Calculated properties

## RhIrBa2Sr2O8 in #38
PBE results
remark: doubtful: it includes the strain energy of another functional's geometry
energy of mixing from SrBaRhO4 and SrBaIrO4 in the I4mm structure: -10.29 meV/atom